Calculated properties

[DFT (PBE)] AgSbTe2 (R3m): density ρ = 5.462 g/cc, mean nearest-neighbor separation = 2.840 Å, lattice constant a = 5.043 Å, cell length c = 20.07 Å, mean distance between the silver site and the 4 closest atoms = 2.933 Å; vs expt.: AgSbTe2 (Fm-3m): density = 7.12 g/cm³ (X-ray density)